Calculated properties

We ran r2SCAN on HSE06 geometries on a substitutional Bi impurity at the Si site in sinoite (N2OSi2) (charge 0, spin 1/2, about C1 symmetry, nucleus: Bi with 1 O at 2.10 Å and 3 N at 2.10 to 2.12 Å, part of the defect, 2.1 Å from the atom with the most spin) (remark: the isotropic part lacks core polarization) and found that its ²⁰⁹Bi isotropic hyperfine coupling constant A_iso is 19183 MHz and its anisotropic ²⁰⁹Bi hyperfine constant b (A∥ = a + 2b) is 73.2 MHz.